Calculated properties

Task: estimate the phonons at Γ and the response to a field (r2SCAN) result for NaAgGa2O4 (P-3m1) (temperature: 900, bands: hse06, carriers: electrons, doping: 19).
Answer: low-frequency dielectric constant used as input to AMSET 10.4 and effective phonon energy for polar optical scattering 68 meV